We ran DFT-r2SCAN on TaNb₆W intermetallic (Amm2) and found that its interband ε2 (0.5 eV) is 43, its interband ε2 (0.75 eV) is 14, its interband ε2 (1 eV) is 8.8, its interband ε2 (1.25 eV) is 9.9, its interband ε2 (1.5 eV) is 13 and its interband ε2 (2 eV) is 19.

When Cu₃HfS₄ (copper hafnium sulfide) (Amm2) is calculated with DFT-r2SCAN, the interband ε2 (3 eV) is 8.6 and the interband ε2 (5 eV) is 6.5.

When Mg₆NiCu₅ intermetallic (Immm) is calculated with DFT-r2SCAN, the interband ε2 (0.5 eV) is 42, the interband ε2 (0.75 eV) is 32, the interband ε2 (1 eV) is 17, the interband ε2 (1.25 eV) is 15, the interband ε2 (1.5 eV) is 17 and the interband ε2 (2 eV) is 21.

We ran DFT-r2SCAN on Y₄IrAg₃ intermetallic (P4/mmm) and found that its interband ε2 (0.5 eV) is 66, its interband ε2 (0.75 eV) is 33, its interband ε2 (1 eV) is 17, its interband ε2 (1.25 eV) is 9.4, its interband ε2 (1.5 eV) is 5.7 and its interband ε2 (2 eV) is 7.2.

When Mg₅Sn₃ intermetallic (Cmmm) is calculated with DFT-r2SCAN, the interband ε2 (0.5 eV) is 25, the interband ε2 (0.75 eV) is 27, the interband ε2 (1 eV) is 35, the interband ε2 (1.25 eV) is 48, the interband ε2 (1.5 eV) is 48 and the interband ε2 (2 eV) is 35.

We ran DFT-r2SCAN on Pt₈Al₂Ge (platinum aluminum germanide) (C2/m) and found that its interband ε2 (3 eV) is 13 and its interband ε2 (5 eV) is 7.3.

We ran DFT-r2SCAN on Sr₂Pt₄Zn₃Sn intermetallic (P4̄m2) and found that its interband ε2 (0.5 eV) is 63, its interband ε2 (0.75 eV) is 58, its interband ε2 (1 eV) is 34, its interband ε2 (1.25 eV) is 31, its interband ε2 (1.5 eV) is 29 and its interband ε2 (2 eV) is 15.

We ran DFT-r2SCAN on ZrCoPdIn intermetallic (F4̄3m) and found that its interband ε2 (0.5 eV) is 11, its interband ε2 (0.75 eV) is 30, its interband ε2 (1 eV) is 34, its interband ε2 (1.25 eV) is 25, its interband ε2 (1.5 eV) is 19 and its interband ε2 (2 eV) is 16.

When TiTaMo intermetallic (Cmcm) is calculated with DFT-r2SCAN, the interband ε2 (0.5 eV) is 87, the interband ε2 (0.75 eV) is 61, the interband ε2 (1 eV) is 50, the interband ε2 (1.25 eV) is 30, the interband ε2 (1.5 eV) is 30 and the interband ε2 (2 eV) is 22.

We ran DFT-r2SCAN on DyAuGe (dysprosium gold germanide) (P6₃mc) and found that its interband ε2 (0.5 eV) is 14, its interband ε2 (0.75 eV) is 13, its interband ε2 (1 eV) is 11, its interband ε2 (1.25 eV) is 13, its interband ε2 (1.5 eV) is 17 and its interband ε2 (2 eV) is 37.

When NiPS (P21/c) is calculated with DFT-r2SCAN, the interband ε2 (3 eV) is 11 and the interband ε2 (5 eV) is 5.9.

We ran DFT-r2SCAN on Ta₇Mo intermetallic (R3̄m) and found that its interband ε2 (3 eV) is 17 and its interband ε2 (5 eV) is 15.

When SrPt₂Au₁₀ intermetallic (Fmmm) is calculated with DFT-r2SCAN, the interband ε2 (0.5 eV) is 55, the interband ε2 (0.75 eV) is 33, the interband ε2 (1 eV) is 33, the interband ε2 (1.25 eV) is 31, the interband ε2 (1.5 eV) is 25 and the interband ε2 (2 eV) is 16.

We ran DFT-r2SCAN on NbVMo₄ intermetallic (P4/mmm) and found that its interband ε2 (3 eV) is 21 and its interband ε2 (5 eV) is 18.

When Ti₂Rh₃Sn intermetallic (P3̄m1) is calculated with DFT-r2SCAN, the interband ε2 (0.5 eV) is 74, the interband ε2 (0.75 eV) is 45, the interband ε2 (1 eV) is 22, the interband ε2 (1.25 eV) is 20, the interband ε2 (1.5 eV) is 19 and the interband ε2 (2 eV) is 17.

We ran DFT-r2SCAN on YScZr₂P₄ (yttrium scandium zirconium phosphide) (P2/m) and found that its interband ε2 (3 eV) is 10 and its interband ε2 (5 eV) is 9.9.

When Pd₇Cu₄Sn intermetallic (P3̄m1) is calculated with DFT-r2SCAN, the interband ε2 (3 eV) is 9.0 and the interband ε2 (5 eV) is 5.4.

When Ru3Rh (Pmm2) is calculated with DFT-r2SCAN, the interband ε2 (3 eV) is 33 and the interband ε2 (5 eV) is 7.8.

When Ti₄PdN₂ (titanium palladium nitride) (Cmcm) is calculated with DFT-r2SCAN, the interband ε2 (3 eV) is 12 and the interband ε2 (5 eV) is 9.1.

We ran DFT-r2SCAN on Y₃MgRhIr₂Sn₂ (Amm2) and found that its interband ε2 (0.5 eV) is 77, its interband ε2 (0.75 eV) is 54, its interband ε2 (1 eV) is 33, its interband ε2 (1.25 eV) is 24, its interband ε2 (1.5 eV) is 23 and its interband ε2 (2 eV) is 15.

When Y₂Sc intermetallic (I4/mmm) is calculated with DFT-r2SCAN, the interband ε2 (0.5 eV) is 34, the interband ε2 (0.75 eV) is 25, the interband ε2 (1 eV) is 25, the interband ε2 (1.25 eV) is 26, the interband ε2 (1.5 eV) is 19 and the interband ε2 (2 eV) is 14.

We ran DFT-r2SCAN on Ni₉SnSb₂ (nickel tin antimonide) (P4/mmm) and found that its interband ε2 (3 eV) is 8.7 and its interband ε2 (5 eV) is 9.0.

We ran DFT-r2SCAN on Ta₃Rh₄Pd intermetallic (Pmma) and found that its interband ε2 (3 eV) is 22 and its interband ε2 (5 eV) is 13.

When LaRh₃C (lanthanum rhodium carbide) (Pm3̄m) is calculated with DFT-r2SCAN, the interband ε2 (0.5 eV) is 14, the interband ε2 (0.75 eV) is 24, the interband ε2 (1 eV) is 22, the interband ε2 (1.25 eV) is 21, the interband ε2 (1.5 eV) is 19 and the interband ε2 (2 eV) is 23.

When Sr₃Cu₄Ge₄ (strontium copper germanide) (Immm) is calculated with DFT-r2SCAN, the interband ε2 (3 eV) is 9.0 and the interband ε2 (5 eV) is 6.8.

When Ti₃IrSe₈ (titanium iridium selenide) (R3̄m) is calculated with r2SCAN+rVV10, the interband ε2 (3 eV) is 8.6 and the interband ε2 (5 eV) is 8.1.

When FeAl₅ intermetallic (Pmma) is calculated with DFT-r2SCAN, the interband ε2 (0.5 eV) is 54, the interband ε2 (0.75 eV) is 57, the interband ε2 (1 eV) is 44, the interband ε2 (1.25 eV) is 37, the interband ε2 (1.5 eV) is 43 and the interband ε2 (2 eV) is 40.

We ran DFT-r2SCAN on Zr₄NiPt intermetallic (I422) and found that its interband ε2 (3 eV) is 15 and its interband ε2 (5 eV) is 11.

When MnPtCr2O8 (Cmmm) is calculated with r2SCAN+U, the interband ε2 (0.5 eV) is 22, the interband ε2 (0.75 eV) is 11, the interband ε2 (1 eV) is 8.3, the interband ε2 (1.25 eV) is 3.2, the interband ε2 (1.5 eV) is 2.5 and the interband ε2 (2 eV) is 2.1.

When BaMo₃Te₃ (barium molybdenum telluride) (P6₃/m) is calculated with r2SCAN+rVV10, the interband ε2 (0.5 eV) is 10, the interband ε2 (0.75 eV) is 5.6, the interband ε2 (1 eV) is 4.5, the interband ε2 (1.25 eV) is 2.7, the interband ε2 (1.5 eV) is 4.1 and the interband ε2 (2 eV) is 8.1.

We ran DFT-r2SCAN on La₅Rh₃In₂ intermetallic (I2₁3) and found that its interband ε2 (0.5 eV) is 85, its interband ε2 (0.75 eV) is 42, its interband ε2 (1 eV) is 26, its interband ε2 (1.25 eV) is 22, its interband ε2 (1.5 eV) is 18 and its interband ε2 (2 eV) is 16.

We ran DFT-r2SCAN on Au₇GaBi₂ intermetallic (P4̄m2) and found that its interband ε2 (0.5 eV) is 132, its interband ε2 (0.75 eV) is 85, its interband ε2 (1 eV) is 65, its interband ε2 (1.25 eV) is 45, its interband ε2 (1.5 eV) is 33 and its interband ε2 (2 eV) is 19.